optB88-vdW predicts that the point defect P_As (next to 6 Hf) in HfMnAs₂ in P3̄m1, No. 164 (doped with 25% phosphorus) has an electronic density of states near the Fermi level (within about 0.4 eV) of 0.508 states/eV per atom, a degree of spin polarisation around EF of -9.58 %, a total magnetic moment per cell of 6.302 μB and a largest local spin magnetic moment μ_spin of 3.013 μB.
LDA gives the (101) surface plane of FeHf₄Si in P4/mcc, No. 124 (thickness t = 4.1 Å) a calculated band gap of 0.00 eV.
r2SCAN+SOC predicts that the (101̄0) surface plane of GaNiZr in P6̄2m, No. 189 (thickness t = 5.9 Å) (remark: doubtful: it includes the strain energy of another functional's geometry) has a surface energy per unit area of 2.30 J/m2.
HSE06 predicts that the (100) surface plane of NiPt₂Co in I4/mmm, No. 139 (thickness t = 5.7 Å) has a calculated band gap of 0.00 eV.